DFT results

orthorhombic Mg2CdZnSe4 (space group Amm2) by AM05 → formation energy per atom -0.9 eV/atom